Simulation summary

## one Si atom on free-standing graphene with a six-atom hole (one ring) whose 6 rim atoms are replaced by O
transition-state theory on r²SCAN+rVV10 results
remark: not checked against measurements; bonds of the sheet break open; assumes that the spin changes freely; rough, by a factor of ten or more; no tunnelling
log₁₀(k/s⁻¹) for through-sheet barrier crossing from the landing site at 25 °C: -32.6
log10 of the prefactor for crossing the barrier through the sheet in s⁻¹, from where it lands, 25 °C: 13.2
log₁₀(k/s⁻¹) for through-sheet barrier crossing from the landing site at 400 °C: -7.1
log10 of the prefactor for crossing the barrier through the sheet in s⁻¹, from where it lands, 400 °C: 13.2

## hafnium zirconate [Pc], point defect Cr_Hf, polar orthorhombic phase, Hf and Zr in alternate (001) planes, charge +1, spin 1/2, about C1 symmetry, nucleus: Zr with 7 O at 2.03 to 2.30 Å, 3.33 Å from the atom with the most spin
PBEsol on HSE06 geometries results
remark: may be spin-contaminated
N↑ − N↓ in the atom's Voronoi cell: 0.007 electrons

## bare (10-10) surface of GaN, ordered monolayer of the thiol C6HF5S (R-SH → RS* + H*, R = pentafluorophenyl, H* on a surface anion)
optB88-vdW on rev-vdW-DF2 geometries results
remark: this kind of calculation missed its lab check
optimal packing density among 2.43, 3.04 and 4.06 (lowest energy per molecule): 3.04 molecules/nm²

## beta-gallia [C2/m], v_O-Zr_Ga, 6 O around the Ga site (mean 2.00 Å) and 3 Ga around the O site (mean 1.87 Å), M = 0 μ_B for charge +1, 1 μ_B for charge 0
HSE06 + one-dimensional multiphonon theory results
remark: the pair isn't bound at some charges; other routes probably dominate; such values missed their lab check badly, and real capture can be far faster
direct nonradiative multiphonon electron capture cross section at T = 300 K, initial charge state +1: 9.4e-23 cm²
direct nonradiative multiphonon electron capture cross section at T = 450 K, initial charge state +1: 1.1e-21 cm²
direct multiphonon electron capture coefficient at 300 K for the defect in charge state +1: 2.1e-15 cm³/s
apparent activation energy for thermally activated electron capture, from σ_n(T) near 300 K, capture at charge +1: 0.19 eV

## GeH3OH + H2O → GeH2(OH)2 + H2 (gas-phase protonolysis)
transition-state theory with Eckart tunneling on PBE0-D3(BJ)//ωB97X-D3(BJ) results
remark: the same calculation in ωB97M-V missed its lab check on rates
decadic logarithm of the reaction rate constant in cm³ per molecule per second at 100 °C in the high-pressure limit: -34.4
decadic logarithm of the reaction rate constant in cm³ per molecule per second at 200 °C in the high-pressure limit: -30.1
decadic logarithm of the reaction rate constant in cm³ per molecule per second at 300 °C in the high-pressure limit: -27.2
decadic logarithm of the reaction rate constant in cm³ per molecule per second at 400 °C in the high-pressure limit: -25.1

## niobium metal [Im-3m], point defect Li_i
r2SCAN results
q_Bader(Li): 0.76 e
local magnetic moment on Li: 0 μ_B
V_rel: 15.0 Å^3
d_min(Li-Nb): 2.16 Å

## W-site-doped 2H-WSe2 (P63/mmc) with an atomic ratio Hf/(W + Hf) of 4.17% (6.7×10²⁰ cm⁻³), neutral dopants periodically arranged in the layered bulk, cell fixed to the undoped r2SCAN+rVV10 one, spin-orbit interaction omitted
TASK on r²SCAN+rVV10 geometries results
remark: not checked against measurements; its carriers are neither clearly free nor bound
dopant-induced CB edge shift (host-core reference): 0.044 eV
unfolded spectral weight of the conduction band minimum: 95 %
Hf-projected weight of the conduction-band edge: 0.3 %

## Hf(NH)I* + H* -> Hf(NH)* + HI* on Hf/N-terminated HfN (100)
RPBE//rev-vdW-DF2 results
remark: freeing the products takes more than this barrier; probably too high; only an estimate, as no saddle converged; a reactant or product has no intact minimum
activation barrier with respect to the separately adsorbed reactants: 3.22 eV

## gas-phase ligand exchange AlHF2 + AlH3 → AlH2F + AlH2F
PW6B95-D3(BJ)//ωB97X-D3(BJ) results
remark: not checked against measurements
reaction enthalpy ΔH_r (298 K): -3.6 kJ/mol

## bare TiO2 anatase (101) surface, F atom (in F3Si; bonded to Si, and to Ti of the surface) of reacted SiF4 (split into F3Si (on O and Ti) and F (on Ti)), adsorbed at an areal density of 0.86/nm²
r²SCAN+rVV10 results
remark: other products may be lower
internuclear distance of the fluorine-silicon bond: 1.60 Å
F(adsorbate)-Ti(surface) bond distance: 2.46 Å
z − z(top heavy atom of the adsorbate-free surface): 1.2 Å

## Si DB backed by three Si atoms near the Si(001)/Al2O3 interface, 0.9 Å into the Si from interface 1, the upper (001) face of Si against Al2O3, total charge 0, reaction: Si-H + NH3 → Si-NH2 + H2
r²SCAN + transition-state theory with a kT/h prefactor results
remark: one path at one site in one model; an end point may not be fully relaxed; more than one step, with one saddle converged; not checked against measurements
log10 of the backward rate constant in s⁻¹, including ZPE correction, at 125 °C: -5.7
log10 of the backward rate constant in s⁻¹, including ZPE correction, at 400 °C: 2.1

## bixbyite indium sesquioxide [Ia-3], point defect Tc_In, charge +1, spin 3/2, on the In site with 6 O at a mean 2.18 Å, about S6 symmetry, nucleus: O with 4 In at 2.12 to 2.23 Å, 4.08 Å from the atom with the most spin, mean of 6 alike
HSE06 results
Fermi contact hyperfine coupling a_iso of ¹⁷O: -1.85 MHz
¹⁷O anisotropic hfi parameter (A∥ − a)/2: -0.32 MHz
e²qQ/h for ¹⁷O: -1.27 MHz
electric field gradient asymmetry parameter: 0.89
N↑ − N↓ in the atom's Voronoi cell: 0.009 electrons
N_s↑ − N_s↓ in the atom's PAW sphere: 0.001 electrons

## sublimation Mn2(C7H12N3)2(C5H5)2(s) → Mn2(C7H12N3)2(C5H5)2(g) (C7H12N3 has SMILES C1CN=C2[N-]CCCN2C1), molecular crystal, SG P-1, 1 f.u./primitive cell
rev-vdW-DF2 results
remark: this method missed its lab check on differences between like compounds; probably too high, as the crystal has no thermal expansion or disorder; the crystal's bond lengths may be wrong, to judge by measurements; a very soft mode may overstate the entropy and pressure
entropy of sublimation at 298 K and 1 bar: 279 J/(mol K)

## bulk solid AlF3 [R-3c], etch reaction AlF3(s) + 3 Htfac(g) → Al(tfac)3(g) + 3 HF(g) (tfac = trifluoroacetylacetonate)
RPBE//r²SCAN+rVV10 results
remark: only r2SCAN+rVV10 has a lab check's verdict
overall reaction energy per atom removed: 1.56 eV

## gas-phase ligand exchange between Ti(CH3)Cl3 and SiH2I2 to form Ti(CH3)Cl2I and SiH2ClI
ωB97M-V//ωB97X-D3(BJ) results
remark: not checked against measurements
reaction enthalpy ΔH_r (298 K): 1.8 kJ/mol
Gibbs free energy change for the reaction at 100 °C and 1 bar: -3.2 kJ/mol
Gibbs free energy change for the reaction at 200 °C and 1 bar: -4.5 kJ/mol
Gibbs free energy change for the reaction at 300 °C and 1 bar: -5.7 kJ/mol
Gibbs free energy change for the reaction at 400 °C and 1 bar: -6.9 kJ/mol

## rocksalt-structured AlN with 12.5% of its cation sites taken by Li and 12.5% by V, relaxed lattice parameters and positions (zero stress), one Al36Li6V6N48 SQS, no configurational averaging
HSE06 on r²SCAN+rVV10 geometries results
remark: not checked against measurements
VBM position with the wurtzite VBM as zero, anion-aligned: -0.39 eV
conduction-band offset relative to the wurtzite phase, aligned at the anions: 0.23 eV

## amorphous Ga-Zn oxide (Ga:Zn = 1:5), O atom (bonded to 4 Zn; to 5 Zn without the defect; 2.56 Å from the defect) at an O vacancy (charge 0; the missing O was bonded to 1 Ga and 2 Zn; nearest metals Zn at 1.6 Å, Zn at 1.6 Å, Ga at 2.4 Å, Zn at 2.7 Å and Zn at 2.8 Å)
LAK on r²SCAN geometries results
remark: such values missed their lab check; a learned potential made the glass
electric quadrupole coupling constant C_Q of the O-17 nucleus: -1.82 MHz

## polar orthorhombic (Pca21) Hf0.5Zr0.5O2 with Zn on 6.25% of the cation sites and W on 6.25% of the cation sites, stress-free, one quasi-random Hf14Zr14Zn2W2O64 cell, uniform polarization reversal with oxygen crossing the cation planes, through Pbcm
HSE06 on r²SCAN+rVV10 geometries results
calculated bandgap energy (at the transition state): 3.83 eV

## bare (-111) surface of monoclinic HfO2, C atom (in C3H9Si; bonded to 3 H and Si; one of 3 alike) of the adsorbed product of the step SiMe3(NMe2) → SiMe3* + NMe2*, adsorbed at an areal density of 0.76/nm²
HSE06 ΔSCF on r²SCAN+rVV10 geometries results
remark: not checked against measurements; the product may have lower forms
binding-energy offset of the C 1s XPS peak from that of C bonded to 3 H and one Si in gas-phase N-(trimethylsilyl)dimethylamine: -0.18 eV

## W(110) with no preadsorbed species, band of the scissor of CH2 bonded to C and Ru (mixed with the C-C stretch of CH2 bonded to C and Ru; 2 modes per cell) at the reacting site after the step Ru(dmbd)(CO)3 → Ru(dmbd)(CO)2* + CO* (dmbd = 2,3-dimethylbutadiene), 1.1 nm² surface cell
PBEsol results
remark: such values missed their lab check in r2SCAN+rVV10; the product may have lower forms
mean harmonic wavenumber weighted by IR intensity: 1449 cm⁻¹

## vitreous HfAl2O5, reaction Hf-O + HCl → Hf-Cl + H-O of one molecule with one Hf-O bond, on average for 3 bonds taken as representative
PBE0-D3(BJ) on r²SCAN+rVV10 geometries results
remark: the same calculation in r2SCAN+rVV10 missed its lab check on reaction energies; a learned potential made the glass; the search is unsure in glasses with a metal; many such bonds gave no path; at some sites the attacked bond doesn't fully break
reaction energy relative to the gas-phase molecule and the pristine glass (negative = exothermic): 1.45 eV

## low-quartz SiO2 (0001) surface capped with F at 9.7 atoms per nm², etch step (*O)SiF3 + H(g) → *O• + SiHF3(g) (H• breaking the last Si-O back bond, from the Si side; once the site has reacted with 1 HF), cell area 1.44 nm²
HSE06-D3(BJ)//r²SCAN+rVV10 results
remark: this method missed its lab check on barriers; a lower path may exist; semilocal DFT tends to lower or remove radicals' barriers
maximum energy increase from any state to any later state along the reaction path, counting desorption: 2.47 eV

## Cu at the Σ = 9 (114)[1-10] symmetric tilt grain boundary in fcc Ir, substituted for Ir, areal solute concentration 3.19 atoms/nm²
PBEsol + SOC + Landauer transport results
remark: the same calculation in r2SCAN missed its lab check on pure metals' clean boundaries; a lower structure may exist; may not be converged
additional specific resistance due to the solute: 0.043 fΩ m²
RA: 0.628 fΩ m²
R̄: 55.0 %
G/A (Landauer): 0.8767 ×10¹⁵ S/m²

## elemental silver [Fm-3m], freestanding (111) thin film (t = 0.71 nm), 3 atomic planes, ordered array of 6.9 H adatoms per nm² on the upper surface
PBEsol on rescaled r²SCAN geometries results
remark: this method missed its lab check on elements' work functions
electron work function W, mean of the top and bottom sides: 4.64 eV

## α-aluminium oxide [R-3c], v_O-Zn_Al, charge 0, spin 1/2, about C1 symmetry, nucleus: Zn with 4 O at 1.96 to 2.17 Å, part of the defect and with the most spin
PBEsol on HSE06 geometries results
remark: the isotropic part lacks core polarization
⁶⁷Zn Fermi contact parameter a: 223 MHz
b(⁶⁷Zn) (hyperfine convention A∥ = a + 2b): 11.3 MHz

## gaseous FeCpEt(CO)2⁻, doublet, anion of: dicarbonyl(cyclopentadienyl)(ethyl)iron
ωB97M-V//ωB97X-D3(BJ) results
quartet–doublet electronic energy gap (E_Q − E_D): 0.30 eV

## amorphous Ga-Zn oxide (Ga:Zn = 1:2), O atom (bonded to 1 Ga and 3 Zn; to 1 Ga and 2 Zn without the defect; 3.34 Å from the defect) at an O vacancy (charge 0; the missing O was bonded to 1 Ga and 3 Zn; nearest metals Zn at 1.7 Å, Zn at 1.8 Å, Zn at 1.9 Å, Ga at 3.0 Å and Zn at 3.2 Å)
r2SCAN results
remark: such values missed their lab check; a learned potential made the glass; includes a lasting rearrangement of the glass
electric quadrupole coupling constant C_Q of the O-17 nucleus: -3.34 MHz
quadrupolar asymmetry parameter η_Q: 0.62

## TS of the ligand exchange SiH2I2(g) + SnCl4(g) → SiHClI2(g) + SnHCl3(g), on the singlet surface
ωB97X-D3(BJ) results
forming Sn–H bond length: 1.89 Å
Mayer's bond order for the nascent tin-hydrogen bond: 0.43

## amorphous phase of In-Ga-Zn-O with 2:1:2 cation stoichiometry, Zn atom (bonded to 3 O; to 4 O without the defect; 1.77 Å from the defect) at an O vacancy with one H 3.5 Å away (charge -1; as H on metal; the missing O was bonded to 2 In and 1 Zn; the metals nearest to the vacant site are In at 1.6 Å, Zn at 1.7 Å, Zn at 1.8 Å, In at 3.6 Å and Zn at 4.0 Å)
LAK on r²SCAN geometries results
remark: such values missed their lab check; a learned potential made the glass; metals trap two of the electrons, and in HSE06 such forms are almost never as stable as charge +1
nuclear quadrupole coupling constant C_Q of ⁶⁷Zn: 10.9 MHz

## amorphous In-Ga-Zn oxide (In:Ga:Zn = 2:3:1), O atom (neighbours Ga at 1.82 Å (which has 5 O), Ga at 1.86 Å (5 O), In at 2.07 Å (5 O); 3.01 Å from the defect) at an O vacancy (charge 0; the missing O was bonded to 1 In and 2 Ga; nearest metals Ga at 1.6 Å, Ga at 1.6 Å, In at 2.3 Å, Ga at 3.5 Å and Ga at 3.8 Å), 1 eV broadening, energy scale calibrated to ZnO's measured peak
LAK with a full core hole on r²SCAN geometries results
remark: not checked against measurements; a learned potential made the glass
O K-edge XAS peak cross-section (1st of 4 peaks): 0.72 Mb
O K-edge XAS peak cross-section (peak 2 of 4): 0.68 Mb
O K-edge XANES peak cross-section (peak 3 of 4): 0.78 Mb
O K-edge absorption cross section at the 4th of 4 peaks: 0.77 Mb

## (110) superlattice composed of the perovskites BaTiO3 and BaZrO3, 3 and 1 cation planes in turn, stress-free, space group Pmm2, pseudocubic axes a ≤ b
PBEsol on r²SCAN+rVV10 geometries results
remark: this method missed its lab check
ε_∞,aa: 5.87
relative permittivity at optical frequencies for E ∥ b: 5.87
ε_∞ along c: 5.24

## clean Au(100) surface after uptake of 11.9 H atoms/nm², 1.34 nm² supercell
r²SCAN+rVV10 results
q_H from Bader charge analysis, averaged over added H with 2 Au in the first coordination shell: -0.06 e
mean H-Au bond length for added H bonded to 2 Au: 1.763 Å